According to r²SCAN with semicore states, an O atom (bonded to 3 Ga at 1.87 to 1.93 Å) (the 2nd highest in coupling of 3 such) in non-crystalline Ga<sub>2</sub>O<sub>3</sub> (defect-free, quenched sample 8) (remark: such values missed their lab check; a learned potential made the glass) has a ¹⁷O quadrupole coupling constant (C_Q) of 3.59 MHz.

According to rev-vdW-DF2 with HSE06 band edges, calcium incorporated on the hafnium sublattice in ordered Hf<sub>0.5</sub>Zr<sub>0.5</sub>O<sub>2</sub> [P-1, No. 2] (an ordered alloy, with the pure elements as reservoirs) (remark: not checked against measurements) has a defect formation energy at mid-gap of 3.25 eV and a favored charge state for the Fermi level at the gap center of -2 e.

According to r²SCAN-D4//ωB97X-D3(BJ), gaseous Re(SiH2Cl)Cl4 (remark: the singlet is spin-contaminated, so the true gap may be twice this; strong spin-orbit coupling is left out) has a singlet–triplet gap (E<sub>S</sub> − E<sub>T</sub>) of 32.9 kJ/mol.

According to r²SCAN molecular dynamics, the recoil ejection of O from the surface of O/TiN(100) at a coverage of 16.8 atoms/nm² on the initially bare surface (kick along the outward normal to the O atom, which has 2 O-Ti bonds to the surface and lies 3.24 Å below the highest atom, 0.71 nm² cell at 0 K, one trajectory after a recoil of 10.56 eV) has a potential energy change at 59.4 fs of 8.66 eV, a potential energy change at 74.39 fs of 8.44 eV and a potential energy change at 89.49 fs of 8.63 eV.

According to ωB97M-V without VV10//ωB97X-D3(BJ), gaseous Sb(OH)(OiPr)2 (name: hydroxodiisopropoxoantimony) has a magnitude of the dipole moment of 1.84 D.

According to PBEsol on r²SCAN geometries, one impact of a neutral 25 eV Xe atom on p(2×2)-reconstructed clean Si(100) with buckled dimers (incident along the normal, on a line that passes 1.79 Å from Si at the top and 0.84 Å from Si 1.4 Å below the top, slab at 0 K) (remark: not checked against measurements; a longer run might end differently; not converged with the k-mesh; one trajectory, not a mean) has an energy of the relaxed post-impact slab and all outgoing species at rest, relative to the initial slab plus the isolated projectile of 4.31 eV.

According to r2SCAN, an O atom (bonded to 3 In and 1 Zn; 3.50 Å from the defect) at an O vacancy with one H 2.4 Å away (charge -1; as H on metal; the missing O was bonded to 1 In and 3 Zn; the metals nearest to the vacant site are In at 1.7 Å, Zn at 1.8 Å, Zn at 2.0 Å, Zn at 2.3 Å and In at 3.3 Å) in amorphous In-Zn oxide (In:Zn = 1:3) (remark: such values missed their lab check; a learned potential made the glass; it may ionize in a larger cell; metals trap two of the electrons, and in HSE06 such forms are almost never as stable as charge +1) has a ¹⁷O quadrupole coupling constant (C_Q) of 3.97 MHz and a η (EFG) of 0.38.

At the HSE06 ΔSCF on r²SCAN+rVV10 geometries level, a C atom (bonded to 3 H and C; one of 4 alike) of intact adsorbed Zr(OEt)4 on low-cristobalite SiO<sub>2</sub> (101) facet terminated by single silanols at 4.9/nm² (coverage 0.61 per nm²) (remark: its lab check passed, but had no case like this) shows a C 1s binding energy (referenced to the vacuum level of the adsorbate-free surface, calibrated to one measured line) of 290.17 eV.

According to PBEsol on r²SCAN geometries, bismuth diffusion via vacancies in intermetallic Ru<sub>2</sub>Al<sub>3</sub> [I4/mmm, No. 139] (starting from Bi on Ru's site and a vacancy of Ru, whose lowest pair has Bi moved to Al's site) (remark: not checked against measurements; the host rearranges differently round the pair and the lone vacancy) has a solute–vacancy binding energy (positive = attractive) of 0.72 eV.

According to rev-vdW-DF2//r²SCAN+rVV10, the reaction (O)2Zr(NMe2)2* + H2O → (O)2Zr(NMe2)(OH)* + HNMe2 (co-reactant's ligand exchange; following O-H* + Zr(NMe2)4 → O-Zr(NMe2)3* + HNMe2 and then O-H* + O-Zr(NMe2)3* → (O)2Zr(NMe2)2* + HNMe2; the grafted Zr is bonded to four O of the surface) on hydroxylated monoclinic ZrO<sub>2</sub>(-111) surface with a bridging OH density of 4.5 nm⁻² (1.33 nm² cell) (remark: r2SCAN+rVV10 missed its lab check on barriers; a higher saddle may lie on the way; the path ends above the lowest product, and the step's own rise may be far lower; the saddle covers only a later part of the step) has a ΔE‡_overall, largest rise from any state to a subsequent one, desorption step included of 1.43 eV.

At the r2SCAN level, an In atom (bonded to 6 O; 3.70 Å from the defect) at an O vacancy (charge +2; the missing O was bonded to 2 Ga and 2 Zn; nearest metals Ga at 2.1 Å, Zn at 2.2 Å, Zn at 2.4 Å, Ga at 2.4 Å and Zn at 3.2 Å) in amorphous multicomponent oxide with In, Ga and Zn cations in a mole ratio of 2:1:3 (remark: such values missed their lab check, which had only other elements; a learned potential made the glass) shows a ¹¹⁵In quadrupole coupling C_Q (eQV_zz/h) of 67 MHz and a η (EFG) of 0.18.

According to r²SCAN+rVV10, H<sub>2</sub>Se adsorbed on bare TiSi<sub>2</sub>(001), Strukturbericht type C54 (coverage 0.64 per nm², intact) (remark: the thin slab distorts; the surface is metastable, as it has a lower form; at best metastable, as a reacted form is lower in r2SCAN+rVV10) has a shortest Se-Ti bond length between adsorbate and surface of 2.72 Å and a largest change in selenium-hydrogen bond length on adsorption of 0.014 Å.

At the r2SCAN level, Pt diffusion along the coincident-site Rh(111)/SiO<sub>2</sub>(0001) heterointerface (O-terminated α-quartz SiO<sub>2</sub>) (matched at 13:4 surface cells, rotated by 13.9°, SiO2 strained by -1.5% and -1.5%) (remark: this method missed its lab check; an idealized interface) shows a migration energy of the substitutional platinum–rhodium vacancy complex along [-101] of 2.20 eV, a migration energy of the substitutional platinum–rhodium vacancy complex along [1-21] of 2.20 eV, a barrier to platinum migration by an interstitial or interstitialcy mechanism along [-101] of 2.66 eV and a barrier to platinum migration by an interstitial or interstitialcy mechanism along [1-21] of 2.66 eV.

At the r2SCAN level, the tin interstitial in TiB<sub>2</sub> (titanium boride) [P6/mmm, No. 191] (remark: not checked against measurements; may not be converged with the cell's size; it pushes an atom of B off its site) shows a solution energy of Sn relative to bulk Sn of 14.12 eV.

According to binary-encounter-Bethe (BEB) theory on Hartree-Fock orbitals with an ωB97M-V threshold, gaseous GeMe3(SMe) (name: (methanethiolato)trimethylgermane) (remark: this method missed its lab check) has a maximum total electron-impact ionization cross section of 18.9 Å².

According to PBEsol on HSE06 geometries, the complex formed by hafnium incorporated on the aluminum sublattice and the aluminum vacancy in wurtzite AlN [P6<sub>3</sub>mc, No. 186] (charge -1, spin 1/2, about C1 symmetry, nucleus: Al with 4 N at 1.88 to 1.90 Å, 4.6 Å from the atom with the most spin) (remark: the isotropic part lacks core polarization) has an isotropic component of the aluminum-27 hyperfine interaction of 6.15 MHz and a b(²⁷Al) = (A<sub>∥</sub> − A<sub>iso</sub>)/2 of 1.19 MHz.